First-principles data

1. reaction Ti(CH3)2Cp2* → Ti(CH3)2(Cp)* + (Cp)* on Si-terminated C54-TiSi2(111) precovered with 5.5 I per nm², slab area 1.82 × 10⁻¹⁴ cm² per cell: r2SCAN+rVV10//rev-vdW-DF2 (remark: the same calculation in rev-vdW-DF2 missed its lab check on clean surfaces' barriers; DFT didn't follow the whole path) E<sub>TS</sub> relative to the gas-phase reactant 0.75 eV
2. 4H-silicon carbide, (Sc<sub>Si</sub> + Al<sub>Si</sub>) complex, 4H polytype, charge -1, spin 1/2, on the hexagonal site of Si and the quasi-cubic site of Si, about Cs symmetry, nucleus: C with 3 Si at 1.85 Å and 1 Al at 1.95 Å, 3.08 Å from the atom with the most spin, mean of 2 alike: PBEsol on HSE06 geometries isotropic ¹³C hyperfine coupling constant 3.87 MHz, axial component b of the carbon-13 hyperfine tensor (A∥ = a + 2b) 3.50 MHz, spin-up minus spin-down electron count in the atom's Voronoi cell 0.032 electrons